First-principles data

| Crystal | Symmetry | System | Method | Defect formation enthalpy ΔHf [eV] |
|---|---|---|---|---|
| L12 Fe3Pd | - | neutral nitrogen interstitial (N_i), Pd-rich limit, 32-atom supercell | PET-OMat-S (machine-learned potential) | -0.75 |
| SrPt2 | Fd-3m | neutral Sr vacancy, 24-atom cell, Pt-rich | DFT (r2SCAN) | -0.76 |
| Suzuki-type Li6MgCl8 | Fm-3m | neutral chlorine vacancy (V_Cl) (5-fold site), 30-atom supercell, elemental reference states | MACE-MPA-0+D3(BJ) (machine-learned potential) | 3.59 |
| Si3C | R-3m | neutral silicon vacancy (V_Si) (next to 1 C), Si-rich limit, 32-atom supercell | MACE-MPA-0 (machine-learned potential) | -0.25 |